DFT results

compound & case & method & remark & result \\
\hline
Si(100)-(2×1), with one H on each dimer atom & etch step (*Si)2(*SiH)SiH + HBr(g) → (*Si)2SiHBr + *SiH2 (HBr breaking the Si-Si dimer bond), 1.18 nm² cell & ωB97M-V//r2SCAN+rVV10 & r2SCAN+rVV10 missed its lab check on barriers & energy barrier from the adsorbed state 1.34 eV; ΔE$_{TS}$ (relative to the separated reactants) 1.19 eV; reverse barrier 2.24 eV; overall activation energy, taken as the largest climb from any state to a later one 1.34 eV \\
amorphous SiO$_{2}$ slab terminated with OH at an areal density of 4.1 nm⁻² & etch step (*O)Si(OH)3 + H3PO4(g) → *OH + Si(OH)3(OPO(OH)2)(g) (H3PO4 breaking the last Si-O back bond; once the site has reacted with 2 H2O), Si site with initial Si-O bond lengths of 1.61, 1.61, 1.63 and 1.65 Å, cleavage of the 1.63 Å bond, 1.45 nm² surface cell & r2SCAN+rVV10 & this method missed its lab check on barriers; a higher saddle may lie on the way; one patch of a glass that a learned potential made; one site of one small amorphous model; the surface is metastable, as it has a lower form & activation energy E$_{a}$ with respect to the adsorbed reactant state 1.88 eV; ΔE$_{TS}$ vs. isolated reactants 0.19 eV; reverse barrier height measured from the adsorbed product state 1.01 eV; overall reaction barrier, taken as the greatest climb from any state to a later one on the energy profile including desorption 2.07 eV \\